Calculations on Ti₃AlC (Pm-3m) (uniaxially strained by +0.75% along [110]) with r2SCAN-L yield a DOS near E_F (about ±0.2 eV) of 0.604 states/eV per atom, an elastic strain energy of 0.531 meV per atom and a longitudinal stress in uniaxial tension (+) or compression (−) of 1.775 GPa.

With DFT (LDA), we obtain for MoAl (Cmcm) a DOS near E_F (about ±0.2 eV) of 0.739 states/eV per atom and a mean carrier speed at the Fermi energy of 3.442 10⁵ m/s.